B on Ga's site next to a vacancy of Ga in zinc-blende GaAs in F-43m (charge -1, spin 1, about Cs symmetry, nucleus: As with 4 Ga at 2.45 to 2.48 Å, 6.87 Å from the atom with the most spin, mean of 2 alike) was studied in DFT-HSE06, where its quadrupole coupling eQVzz/h of ⁷⁵As equals 14.1 MHz, its field-gradient asymmetry η equals 0.65, its net spin on the atom (in its Voronoi cell) equals 0.042 electrons, its net s spin on the atom (in its PAW sphere) equals 0.001 electrons and its net p spin on the atom (in its PAW sphere) equals 0.025 electrons.